{"compound": "NaPbP3O9", "space_group": "P-1", "method": "r2SCAN", "Vzz(Na) [×10²¹ V/m²]": 0.98, "Na-site field-gradient asymmetry parameter": 0.51, "absolute value of the nuclear quadrupole coupling constant of sodium [MHz]": 2.47, "highest Na NQR frequency [MHz]": 1.29, "Vzz(Pb) [×10²¹ V/m²]": 9.44, "Pb-site field-gradient asymmetry parameter": 0.15}
{"compound": "GaSi2Sr6", "space_group": "#71", "method": "r2SCAN", "normalized volume derivative of the magnetic moment, (V/M)(dM/dV)": -0.09, "bulk modulus −V(∂P/∂V) [GPa]": 25.4}
{"compound": "vanadium dioxide(B)", "space_group": "#12", "method": "r2SCAN+U", "elastic tensor component C11 [GPa]": 281, "elastic tensor component C12 [GPa]": 126, "elastic tensor component C13 [GPa]": 138, "elastic tensor component C22 [GPa]": 361, "elastic tensor component C23 [GPa]": 121, "elastic tensor component C33 [GPa]": 224}
{"compound": "Ge2Pt2Th", "space_group": "#129", "method": "r2SCAN", "wavelength of the reflectance dip [nm]": 530, "reflectivity at the dip [%]": 44}
{"compound": "AsInN2Ti4", "space_group": "#187", "method": "r2SCAN", "imaginary dielectric function ε2 (interband only) at 3 eV": 14, "imaginary dielectric function ε2 (interband only) at 5 eV": 9.2}
{"compound": "MgAgAs-type PdSbYb", "method": "r2SCAN", "reflectance at 450 nm [%]": 38, "reflectance at 550 nm [%]": 32, "reflectance at 633 nm [%]": 28, "reflectance at 650 nm [%]": 27}
{"compound": "HfZrNi2Cu2Al2", "space_group": "P-4m2", "method": "r2SCAN", "E_f [eV atom⁻¹]": -0.52}
{"compound": "Hf3Co4Si4", "space_group": "Immm", "method": "r2SCAN", "D(EF) [per eV per atom]": 0.44}
{"compound": "InSb2Zr6", "space_group": "#189", "method": "r2SCAN", "lightness (L*)": 75, "colour parameter a*": 11, "CIELAB b* (+ yellow, − blue)": 4, "C* (CIELAB color)": 12}
{"compound": "Pd6RhTa", "space_group": "#139", "method": "r2SCAN", "reflectance at 450 nm [%]": 64, "reflectance at 550 nm [%]": 66, "reflectance at 633 nm [%]": 66, "reflectance at 650 nm [%]": 66}
{"compound": "Cu2PtSc5", "space_group": "#140", "method": "r2SCAN", "volume [Å³/atom]": 19.4}
{"compound": "Br4Cl3SV3", "space_group": "#8", "method": "r2SCAN+U+rVV10", "V–S nearest-neighbor distance [Å]": 2.34, "V–Cl nearest-neighbor distance [Å]": 2.37, "V–Br nearest-neighbor distance [Å]": 2.52}
{"compound": "Al3Ga2Mg2", "space_group": "#12", "method": "r2SCAN", "ħω_p (intraband, unscreened) [eV]": 6.60, "minimum Drude plasma frequency over polarization directions [eV]": 5.50, "lowest plasmon energy [eV]": 14.13, "plasmonic quality factor −ε1/ε2 at 633 nm": 0.33, "percentage of solar radiation absorbed by an opaque slab [%]": 26, "luminous transmittance T_lum for a 10 nm thin film [%]": 8}
{"compound": "Ba3BrH5", "space_group": "#63", "method": "r2SCAN shifted to the HSE06 gap", "energy at which direct absorption first reaches 1 per micrometre [eV]": 3.82, "theoretical E_onset − Eg [eV]": 0.27, "energy at which direct absorption first reaches 10 per micrometre [eV]": 4.25, "direct optical absorption coefficient α at λ = 589 nm [per μm]": 0.00, "maximum theoretical PV efficiency for a 0.5-micrometer-thick absorber (direct absorption only) [%]": 0.2}
{"compound": "AlC4Sc8", "space_group": "#87", "method": "r2SCAN", "ρλ along the worst axis [×10⁻¹⁶ Ω m²]": 55.1, "spin polarization of the current [%]": 10}
{"compound": "Au3Mg2Pd3", "space_group": "#47", "method": "r2SCAN", "N_4d(EF) of Pd in states/(eV·Pd atom)": 0.13, "N_5d(EF) of Au in states/(eV·Au atom)": 0.036}